DFT results

Formula & Space group & Functional & Result \\
\hline
Zr2Fe2Ni5 & C2/m, no. 12 & r2SCAN & elastic constant C11 305 GPa; elastic constant C12 124 GPa; elastic constant C13 90.5 GPa; elastic constant C22 288 GPa; elastic constant C23 121 GPa; elastic constant C33 318 GPa \\
ordered Sr0.25Ca0.75TiO3 & Pm, no. 6 & r2SCAN & elastic constant C44 112 GPa; elastic constant C55 65.1 GPa; elastic constant C66 111 GPa; elastic constant C15 5.1 GPa; elastic constant C25 5.1 GPa; elastic constant C35 2.2 GPa \\